First-principles data

disordered RuO2 layer on Ru(0001), with 3.8 OH per nm² (a model of ruthenium's native oxide) versus amorphous SiO2 with 4.1 OH per nm², initial uptake of MoCl5 with no inhibitor, precursor partial pressure 10 Pa by transition-state theory on optB88-vdW//r2SCAN+rVV10 (no better than guessing on published processes) (remark: r2SCAN+rVV10 missed its lab check on sticking probabilities; first steps on ideal surfaces, not a film's selectivity; one patch of a glass that a learned potential made; the slab has a lower form; this approach missed its lab check on selectivity; uptake on SiO2 may be too low; uptake on oxidised Ru may be too high) => log10 of the uptake rate on oxidised Ru over that on SiO2 at 250 °C 0.0